Calculated properties

Compound  Symmetry  Case  Theory  Result
Ho2Ti2Mn4Si7  I4/mmm  -  GGA-PBE  E_f -0.6 eV atom⁻¹
MnP-type GeNi  -  +3% biaxial strain in (001), no Poisson relaxation  r²SCAN  DOS within ~0.2 eV of EF 0.287 states/eV per atom
GaIn3SSe3  P3m1, trigonal  P = 4 GPa  PBE+D3(BJ)  volumetric change -9.563 %
BaO2STi  Pm, monoclinic  -  GGA-PBE  a 4.892 angstrom; b lattice parameter 3.786 angstrom; lattice parameter c 5.008 angstrom; density ρ 4.462 g/cm3; mean distance to the closest neighbouring atom 2.114 angstrom; cell angle beta (conventional cell) 90.06 deg